HSE06 gives a neutral C interstitial in Sc3CoAl3Sn2 in P31m (27-atom cell) a mean density of states in a window of roughly ±0.4 eV centred on E_F of 0.307 states/eV per atom.
r2SCAN+SOC predicts that the (11-20) surface of SrCaAu2Ga2 in P-3m1 (4.6 Å film) (remark: doubtful: it includes the strain energy of another functional's geometry) has a γ_surf of 0.88 J m-2.
LDA gives Mo3CoNi2Si3 in Imm2 (remark: doubtful: it includes the strain energy of another functional's geometry) an E_f of 0.02 eV per atom.
PBEsol predicts that a neutral O vacancy in Sr2TiTaO6 in Fm-3m (30-atom supercell, referenced to the pure elements) has an energy of formation of 6.45 eV.